Simulation summary

- rhombohedral Li₂SnMoO₆ (R3): DFT-PBEsol mh* (harmonic average over directions) 1.704 m0
- cubic elemental silver (Fm3̄m): optB88-vdW elastic stiffness constant C44 41.82 GPa; vs measured: C44 44 GPa (fcc, single crystal)